Calculated properties

| formula | symmetry | functional | result | experiment |
|---|---|---|---|---|
| B2 CoFe | - | rev-vdW-DF2 | net magnetic moment 2.2 μB per atom | saturation moment per atom = 2.4 μB (nearly complete atomic order) |
| O₂SeSrTa | P4/mmm, No. 123 | revPBE | density of states within about 0.2 eV of the Fermi level 0.302 states/eV per atom | - |